Compound; Symmetry; System; Method; Remark; Result
a-InGaZnO₄ (cooling rate 3 K/ps); -; "Zn atom (bonded to 4 O; 3.69 Å from the defect) at interstitial H (charge -1; as a hydroxyl; nearest metals Zn at 2.2 Å, In at 2.6 Å, Ga at 2.6 Å, In at 2.7 Å and In at 2.8 Å)"; r2SCAN; "such values missed their lab check; a learned potential made the glass; metals trap two of the electrons, and in HSE06 such forms are almost never as stable as charge +1; includes a lasting rearrangement of the glass"; "quadrupole coupling C_Q of ⁶⁷Zn 14.5 MHz; field-gradient asymmetry η 0.88"
Mo self-diffusion along the coincidence interface of Mo(110) with Ta-terminated WC-type TaN(0001); -; matched at 15:14 surface cells, rotated by 0.4°, TaN strained by 1.4% and -0.7%; PBEsol; "the same calculation in r2SCAN missed its lab check; an idealized interface"; "migration barrier of the Mo vacancy (along [-111]) 1.30 eV; migration barrier of the Mo vacancy (along [1-12]) 1.02 eV"
2D heterojunction of monolayer MoSe₂ and polar α-In₂Se₃-structured monolayer In₂S₃; -; 2×2 on √3×√3 cells, rotated by 30°, the polar layer strained to fit, the polar layer's dipole away from MoSe2, which lies on its sixfold side; HSE06 on r2SCAN+rVV10 geometries; not checked against measurements; computed band gap 0.3 eV
B-Lu co-doped wurtzite AlN with 16.7% B and 16.7% Lu on the cation sites; -; stress-free, one quasi-random Al32B8Lu8N48 cell; PBEsol; the same calculation in r2SCAN+rVV10 missed its lab check; "optical permittivity perpendicular to c 5.33; optical permittivity along c 5.48"
otherwise adsorbate-free Si₀.₂₅Ge₀.₇₅(001) 2×1 surface, epitaxially strained to Si (−3.0%); -; reaction H* + H* → H2(g) (recombinative desorption) at the two atoms of one dimer (Si-H and Si-H), 2.36 nm² cell; transition-state theory on r2SCAN+rVV10; "this method missed its lab check on barriers; one random arrangement of the alloy"; "log10 of the rate constant of crossing the barrier in s⁻¹ (300 °C) -7.5; log10 of the rate constant of crossing the barrier in s⁻¹ (400 °C) -4.4; log10 of the rate constant of crossing the barrier in s⁻¹ (500 °C) -2.1"
CH(CH₃)CH₂CH₂CH₂CH₂ ring adsorbed on Ir(211); -; -; optB88-vdW//rev-vdW-DF2; the same calculation in rev-vdW-DF2 missed its lab check on binding energies; "harmonic free energy of adsorption at 10 Pa (200 °C) 0.23 eV; harmonic free energy of adsorption at 10 Pa (300 °C) 0.49 eV; harmonic free energy of adsorption at 10 Pa (400 °C) 0.74 eV"
non-crystalline In–Ga–Zn oxide with [In]:[Ga]:[Zn] = 1:3:2; -; O atom (neighbours Zn at 1.89 Å (which has 4 O), Zn at 1.92 Å (4 O), Zn at 2.03 Å (4 O), Ga at 2.07 Å (5 O)), defect-free, quenched sample 4, 1 eV broadening, energy scale calibrated to ZnO's measured peak; LAK with a full core hole on r2SCAN geometries; "such values missed their lab check; a learned potential made the glass"; "onset of the O K-edge absorption (where the cross-section reaches 0.25 Mb) 532.33 eV; centroid of the O K-edge absorption (over 528 to 548 eV) 539.05 eV; peak energy of the O K-edge absorption (1st of 3 peaks) 534.2 eV; peak energy of the O K-edge absorption (2nd of 3 peaks) 539.5 eV; peak energy of the O K-edge absorption (3rd of 3 peaks) 541.0 eV"
single palladium atom substituted into the molybdenum lattice 4.4 Å beneath the (110) face; -; -; r2SCAN+rVV10 on rescaled rev-vdW-DF2 geometries; the same calculation in rev-vdW-DF2 missed its lab check on pure metals; substitution energy (Pd taken from solid Pd, Mo returned to solid Mo) 0.94 eV
bare monoclinic HfO2(-111); -; "N atom (in C9H24HfN3; bonded to 2 C and Hf, and to Hf of the surface; one of 2 alike) of the adsorbed product of the step Hf(NEtMe)4 → Hf(NEtMe)3* + NEtMe*, coverage 0.76 per nm²"; HSE06 ΔSCF on r2SCAN+rVV10 geometries; "not checked against measurements; the product may have lower forms"; core-level N 1s binding-energy shift (relative to N bonded to 2 C and Hf in gaseous Hf(NEtMe)4) 0.56 eV
aqueous cleavage of the Si-Si bond of Si(AsH2)(SiH3)(OH)-SiH3 (a cluster model of silicon with arsenic) by HF2⁻; -; 3 further explicit waters, etchant at 1 mol/L, associative path; ωB97M-V/C-PCM//B3LYP-D4; "this method missed its lab check; the change with temperature is unreliable"; log10 of the Eyring rate per bond in s⁻¹ (80 °C, 1 mol/L of etchant) 0.7
HfO₂:Ce (Pca2₁, Ce on 6.25% of cation sites); -; (001) film at +1% biaxial strain, one quasi-random Hf30Ce2O64 cell, single domain, axis 1 the long one and 3 along the polarization as counted from fluorite; r2SCAN+rVV10; -; "clamped-ion piezoelectric constant e33 0.60 C/m²; internal-strain part of the piezoelectric constant e33 -2.39 C/m²; clamped-ion elastic constant C33 435 GPa"
Cl/W(110) at a coverage of 3.5 atoms/nm²; -; recoil ejection of Cl from the surface, kick along the outward normal to the Cl atom, which has 3 Cl-W bonds to the surface and is outermost, 0.85 nm² cell at 0 K; r2SCAN+rVV10 on r2SCAN geometries; the same calculation in r2SCAN missed its lab check on differences between elements' cohesive energies; frozen-atom removal energy (to take neutral Cl far away with every atom frozen) 4.47 eV
orthorhombic NiSi (nickel monosilicide); Pnma; vacancy-assisted Cu migration, on Ni's site, paired with a vacancy of Ni, axes b < a < c; PBEsol on r2SCAN geometries; "not checked against measurements; activation energies built on it missed their lab check"; "migration barrier (along [010]) 2.52 eV; upper bound on the migration barrier (in all three dimensions) 2.60 eV; top of the highest hop in which the guest moves (above the lowest guest-vacancy pair) 2.52 eV"
bare TiN(100); -; tetrakis(dimethylamido)zirconium adsorbed, 1.16 nm² cell, gas at 10 Pa; transition-state theory on rev-vdW-DF2//r2SCAN+rVV10; not checked against measurements; log10 of the equilibrium fractional coverage by the intact molecule, ignoring reactions (250 °C) 0.0
amorphous In-Ga-Zn oxide (In:Ga:Zn = 5:1:6); -; "O atom (neighbours Zn at 1.96 Å (which has 3 O), Zn at 1.97 Å (4 O), In at 2.11 Å (5 O), In at 2.16 Å (5 O); 2.71 Å from the defect) at an O vacancy (charge 0; the missing O was bonded to 2 In and 2 Zn; nearest metals Zn at 1.7 Å, In at 1.8 Å, In at 2.0 Å, Zn at 2.4 Å and Zn at 3.1 Å)"; LAK on r2SCAN geometries; "such values missed their lab check; a learned potential made the glass"; "quadrupole coupling C_Q of ¹⁷O 1.77 MHz; field-gradient asymmetry η 0.69"
SiN:H (amorphous, H content 20 at.%, model Si₄₄N₆₂H₂₆); -; reaction Si-H + H2O → Si-OH + H2 of one molecule with one Si-H bond, at one 1.48 Å bond picked for a low product, with the attacked Si bonded to 1 H and 3 N, and the leaving H to 1 Si; r2SCAN+rVV10; "not checked against measurements; the glass is a bond-switching model"; energy of the molecule beside the bond before it reacts (relative to the free gas and the empty glass) -0.70 eV
gas-phase dissociative ionization e⁻ + SiF(NHMe) → Si(NHMe) + F⁺ + 2 e⁻; -; -; B2GP-PLYP-D3(BJ)//ωB97X-D3(BJ); not checked against measurements; thermochemical threshold energy at 0 K 23.63 eV
gas-phase negative ion formation via e⁻ + NClBr₂ → NClBr + Br⁻; -; -; CCSD(T)//ωB97X-D3(BJ); not checked against measurements; thermochemical threshold energy at 0 K -2.15 eV
the gas-phase reaction ScCp3 + NH3 → ScCp2(NH2) + CpH; -; -; transition-state theory on CCSD(T)//PBE0-D3(BJ); "not checked against measurements; the barrier from the reactants' complex may be much higher"; "log10 of the rate per molecule in s⁻¹ under 100 Pa of the co-reactant (200 °C) -0.6; log10 of the rate per molecule in s⁻¹ under 100 Pa of the co-reactant (300 °C) 0.0; log10 of the rate per molecule in s⁻¹ under 100 Pa of the co-reactant (400 °C) 0.4"
SiHCl₃(ads) → SiCl₃(ads) + H(ads) on the Ru(0001) surface; -; -; RPBE//rev-vdW-DF2; not checked against measurements; reaction energy (each species adsorbed separately) -2.10 eV
Si–Si bond-breaking reaction of NH₄⁺/F⁻ with Si(SiH₃)F₂-SiH₃, a cluster model for silicon, in water; -; 3 further explicit waters, etchant at 1 mol/L, its parts already together, an alternative to the lowest path found, associative path; ωB97M-V/C-PCM//B3LYP-D4; "this method missed its lab check; rough, as a constrained structure stands in for a saddle"; Gibbs energy barrier at 25 °C (largest rise from the reactants or any minimum reached first) 64.4 kJ/mol
α-cristobalite SiO₂(101) with a surface NH₂ density of 4.9 nm⁻²; -; "band of the skeletal bend at N bonded to two C and Hf (mixed with the skeletal bend at Hf bonded to five N; the lower in wavenumber of 2 such; one mode per cell) at the reacting site after the step N-H* + Hf(NEtMe)4 → N-Hf(NEtMe)3* + HNEtMe, 1.6 nm² cell"; r2SCAN+rVV10; "one of several forms of this termination; the product may have lower forms; less sure, as it couples to atoms that were held"; share of the named motion in the band 43 %
BN; F-43m; O on N's site next to a vacancy of B, charge -2, atom: B with 1 O at 1.52 Å and 3 N at 1.55 to 1.57 Å, 1.5 Å from the defect; HSE06 ΔSCF on r2SCAN geometries; such values missed their lab check, which had only other elements; core-level B 1s binding-energy shift (relative to the perfect crystal) -0.30 eV
gaseous AlCl(OiPr)⁺; -; singlet, rearranged, cation of: chloro(isopropoxo)aluminium; ωB97X-D3(BJ); -; "Hirshfeld charge on the Al atom 0.83 e; Hirshfeld charge on the Cl atom -0.04 e"
the aqueous equilibrium [Nb(C6H6O7)(OH)3] ⇌ [Nb(C6H5O7)(OH)3]⁻ + H⁺; -; ligand, in any protonation state: citrate; PBE0-D3(BJ)/SMD//B3LYP-D4 with no outer waters and a literature proton hydration energy; "the same calculation in ωB97M-V/SMD missed its lab check; the method's mean absolute error on like measurements is 4.1 log units"; pKa at 25 °C -0.3
gas-phase dissociative ionization e⁻ + Ru(allyl)2(cod) → Ru(allyl)(cod) + allyl⁺ + 2 e⁻; -; cod: 1,5-cyclooctadiene; B2GP-PLYP-D3(BJ)//ωB97X-D3(BJ); not checked against measurements; thermochemical threshold energy at 0 K 10.83 eV
orthorhombic Pd₂B; Pnnm; -; RPBE + Boltzmann transport; the same calculation in r2SCAN missed its lab check; "electron mean free path at 295 K, as ρλ over the phonon-limited resistivity (along a) 11.9 nm; electron mean free path at 295 K, as ρλ over the phonon-limited resistivity (along b) 9.59 nm; electron mean free path at 295 K, as ρλ over the phonon-limited resistivity (along c) 9.43 nm; current-weighted electron mean free path at 295 K (along a) 13.0 nm; current-weighted electron mean free path at 295 K (along b) 10.5 nm; current-weighted electron mean free path at 295 K (along c) 10.3 nm"
gaseous tris(acetylacetonato)gallium (Ga(acac)3); -; "C atom (bonded to 3 H and C; one of 6 alike), isolated molecule"; r2SCAN ΔSCF on r2SCAN+rVV10 geometries; its lab check passed, but lacked some of these elements; "core-level C 1s binding energy (from the vacuum level, calibrated to one measured line) 290.43 eV; core-level C 1s binding-energy shift (relative to C bonded to 4 H in gaseous CH4) -0.41 eV; initial-state part of the C 1s shift (relative to C bonded to 4 H in gaseous CH4) 0.42 eV; final-state (screening) part of the C 1s shift (relative to C bonded to 4 H in gaseous CH4) -0.83 eV"
unsupported (100) nanosheet comprising 8 cationic layers of t-ZrO₂ (P42/nmc); -; indexed on a 3.6 × 3.6 × 5.2 Å cell, with 3 × (O added as a peroxide) on each face per 37 Å² cell; LDA on r2SCAN+rVV10 geometries; "not checked against measurements; it may have no barrier to the lower form; rough, as the bare film leaves this phase; only metastable"; energy change from the bare film (per O added as a peroxide, taking up O2, negative if favorable) 0.246 eV
non-crystalline In–Ga–Zn oxide with [In]:[Ga]:[Zn] = 1:1:2; -; "O atom (bonded to 1 In, 1 Ga and 1 Zn; 2.86 Å from the defect) at interstitial H (charge +1; as a hydroxyl; nearest metals Zn at 2.3 Å, Zn at 2.5 Å, Ga at 2.5 Å, In at 2.9 Å and Ga at 3.0 Å)"; r2SCAN; "such values missed their lab check; a learned potential made the glass"; "quadrupole coupling C_Q of ¹⁷O 5.64 MHz; field-gradient asymmetry η 0.35"
hafnon (hafnium silicate); -; La_Si center; HSE06; "a charge may not be stable; not checked against measurements"; "zero phonon line (electron capture at charge 0) 5.00 eV; relaxation energy (electron capture at charge 0) 1.50 eV; mean phonon energy (electron capture at charge 0) 88 meV; lower bound on the Huang Rhys factor (electron capture at charge 0) 17.0; classical barrier to nonradiative capture (electron capture at charge 0) 2.04 eV; emission peak if radiative (electron capture at charge 0) 3.50 eV"
Si-Si scission by H2O(l) (Si model cluster: SiH₂(OH)-Si(SiH₃)₃); -; 3 further explicit waters, in pure water, direct path with no adduct; LC-ωPBE-D3(BJ)/SMD//B3LYP-D4; this method missed its lab check; "Gibbs energy of the reactant complex relative to the separated reactants (25 °C) 12.3 kJ/mol; Gibbs energy of the first transition state relative to the separated reactants (Si-O forms, Si-Si breaks and H transfer, 25 °C) 86.5 kJ/mol; Gibbs energy of the intermediate relative to the separated reactants (with the bond broken and a new group on the center, 25 °C) 62.9 kJ/mol; Gibbs energy of the product complex relative to the separated reactants (25 °C) -62.0 kJ/mol"